rock-salt sodium bromide in #225, under 6 GPa pressure by GW (G0W0 from PBEsol) -> calculated band gap 7.30 eV [observed: NaBr (NaCl structure, Fm-3m) at ambient pressure: band gap = 7.5 eV]
InCu2SiS4 in I-42m, on the lattice of AuCu2SiS4 by DFT-r2SCAN -> DOS near E_F (about ±0.2 eV) 0.237 states/eV per atom
Ag2HgSnS4 in I-42m by r2SCAN+D3(BJ)-ATM -> orientationally averaged effective hole mass (harmonic average) 0.181 mₑ
ordered PbS0.8Se0.2 in #12 by DFT-PBEsol -> bulk modulus K 59 GPa
ordered In0.4Al0.6P0.4Sb0.6 in #160, under 1 GPa pressure by PET-OMat-S (machine-learned potential) -> lowest Γ-point phonon frequency excluding acoustic modes (imaginary reported as negative) 30.64 cm-1
NaSrAlH6 in #216 by DFT (LDA) -> orientationally averaged effective hole mass (harmonic average) 0.558 mₑ
Ga4Al2Sb3As3 in #115 by LAK (remark: doubtful: it includes the strain energy of another functional's geometry) -> ΔE_f -0.34 eV atom⁻¹
NbTiCN in #187 by DFT-PBEsol -> lowest Γ-point phonon frequency excluding acoustic modes (imaginary reported as negative) 119.7 cm-1, phonon-induced electrical resistivity parallel to the basal plane at 300 K 30.80 uOhm cm, phonon-limited resistivity along the c axis at 300 K 63.34 uOhm cm, total EPC strength λ 0.486, electronic mean free path at T = 300 K 3.979 nm
BaCrNiAs2 in I-4m2 by optPBE-vdW -> calculated band gap 0.00 eV
In2Te2BrI in Cm by rVV10 -> ΔE_f -0.58 eV atom⁻¹
ScAu2Sn in #123 by HISS+SOC -> DOS near E_F (about ±0.2 eV) 0.416 states/eV per atom, ⟨v_F⟩ 7.468 10⁵ m/s
Au2InGaTe4 in P1 by optB88-vdW (remark: doubtful: it includes the strain energy of another functional's geometry) -> ΔH_mix relative to AuGaTe2 (P1) and AuInTe2 (P1) -14.68 meV per atom
NbWSSe3 in #156, under 8 GPa pressure by HSE06+D3(BJ) -> cell volume per atom 17.4 A^3/atom
K2CdSiS3Te in #8, in the Ag2CdSiS3Te lattice by DFT-PBEsol -> calculated minimum direct band gap 1.388 eV
ZnFeP2O7 in #1 by GAM -> cell volume per atom 11.9 A^3/atom
cubic VFeSb, uniaxial strain ε = +0.5% along [001] by DFT-PBEsol -> cell volume per atom 15.7 A^3/atom
InGa4As2P3 in R3m by DFT-HSE06 -> calculated minimum direct band gap 1.507 eV, orientationally averaged effective hole mass (harmonic average) 0.197 mₑ
ordered Au2Te0.5Se2.5 in #87 by DFT-r2SCAN -> ΔE_f 0.07 eV atom⁻¹
ordered Cd0.4Zn0.6S0.8Se0.2 in #119 by DFT-PBEsol -> elastic tensor component C13 59.00 GPa, elastic tensor component C33 92.44 GPa, elastic tensor component C44 30.34 GPa, ν_VRH 0.343, longitudinal acoustic velocity (polycrystalline average) 4.596 km/s, v_t (polycrystal) 2.247 km/s
Na2LiRhH6 in #164, under biaxial strain of -1.6% in the (0001) plane by PET-MAD-S 1.6 (machine-learned potential) -> cell volume per atom 11.1 A^3/atom
bismuth phosphate (BiPO4) in #63, under 4 GPa pressure by DFT-HSE06 -> calculated minimum direct band gap 5.543 eV
RhPtNiAl3 in #156 by MACE-MPA-0 (machine-learned potential) -> cell volume per atom 13.5 A^3/atom
ordered TlCd0.5Zn0.5F3 in #123, under 8 GPa pressure by MS2 -> calculated band gap 3.48 eV
YAlN2 in #156, under biaxial strain of -1.5% in the (10-10) plane by HSE06+BSE -> refractive index at 589 nm including excitonic effects 2.573